MS2 gives InMnGaCl6 (space group P312) (remark: doubtful) a mean electron mass of 0.92 m_e.
LDA predicts that PbN3Cl (space group P2_1/m, No. 11) (remark: doubtful) has a mean electron mass of 0.69 m_e.